Calculated properties

## CsAg2TiCl8 (P-1)
r²SCAN+rVV10 results
NN Ti–Cl separation: 2.33 Å
NN Ag–Cl separation: 2.45 Å
NN Cs–Cl separation: 3.49 Å